DFT results

molybdenum at the Σ3 (111) coherent twin boundary with a [1-10] tilt axis in fcc iridium, substituting for Ir, 3.12 solute atoms per nm² by r²SCAN => minimum Mo-Ir internuclear distance 2.70 Å, Bader partial charge on the Mo solute 1.21 e, solute-induced expansion normal to the boundary (relative to the clean boundary) 0.01 Å